Simulation summary

r²SCAN with HSE06 band edges run on film of NiAs2 on Cd2SeTe (110) (remark: this method failed its lab check) finished: n-type SBH = 0.16 eV, p-type SBH = 0.94 eV
r²SCAN+rVV10 with HSE06 band edges run on NbPd3 (112) on a GeS (100) substrate (remark: this method failed a lab check: a barrier's change between two metals on one substrate) finished: n-type SBH = 0.62 eV, p-type SBH = 1.07 eV
r²SCAN+rVV10 with HSE06 band edges run on Zr5Al3C (10-10) on a FeS2 (100) substrate (remark: this method failed a lab check: a barrier's change between two metals on one substrate) finished: n-type SBH = 0.29 eV, p-type SBH = 1.95 eV
r²SCAN+rVV10 run on Fm-3m CaTe(100) on P21/c La2SiO5(010) finished: work of separation per unit area = 0.63 J/m^2, shortest interatomic distance across the interface = 2.21 Å, dipole potential step across the interface = 0.82 eV
DFT-r2SCAN run on film of Sc3RuC4 on AlGaN2 (0001) finished: specific interfacial energy = -0.04 J/m^2
r²SCAN+rVV10 run on Ti2O (0001)/rhombohedral Ga2O3 (0001) finished: shortest interatomic distance across the interface = 2.12 Å, dipole potential step across the interface = 1.23 eV
r²SCAN+rVV10 run on SrHfO3 (001)/Ga (010) interface (remark: this method failed a lab check: a work of adhesion's change between two substrates) finished: interface separation energy = 1.25 J/m^2, metal–substrate work of adhesion Wa (not exceeding 2σ_metal) = 1.25 J/m^2, Young contact angle θY = 93 degrees
r²SCAN+rVV10 run on Bi(0001) on Mg2SiO4(100) (olivine structure) finished: interlayer distance at the interface = 2.55 Å
r²SCAN with HSE06 band edges run on TiC on GaN(000-1) (remark: this method failed its lab check) finished: n-type SBH = 0.56 eV, p-type SBH = 2.60 eV
r²SCAN+rVV10 run on P-3m1 SiTe2(0001) on P6/mmm LaCu2(0001) finished: work of separation per unit area = 1.93 J/m^2, shortest interatomic distance across the interface = 3.06 Å, contact potential across the interface = 2.27 eV
DFT-r2SCAN run on Cu as an interstitial at the interface of Si0.5Ge0.5 on Si(111), 1.95×10¹⁴ per cm² (remark: another sort of site lies lower; the alloy is an ordered stand-in) finished: interstitial site energy in the bulk-like region of Si, referenced to the main interfacial site = 0.00 eV, energy at an interstitial site in the interface with respect to the main interfacial site = 0.00 eV, E_rel of an interstitial in the Si0.5Ge0.5 interior vs. the main interface site = 0.25 eV, E(Ge site, bulk Si0.5Ge0.5) − E(main interface site) = 0.02 eV, E(Si site, bulk Si0.5Ge0.5) − E(main interface site) = -0.03 eV
r²SCAN+rVV10 run on VNi3 (101)/Sr2B2O5 (001) (remark: this method failed a lab check: work of separation) finished: work of separation per unit area = 1.65 J/m^2